First-principles data

a learned potential gives Ag2(BF4)F2 (Pm) a height above the crystal of the lowest other structure that a search finds, as a learned potential, and not DFT, relaxes both of -77 meV per atom.
a learned potential predicts that ScBe4C2N (R3m) has a height above the crystal of the lowest other structure that a search finds, as a learned potential, and not DFT, relaxes both of 109 meV per atom.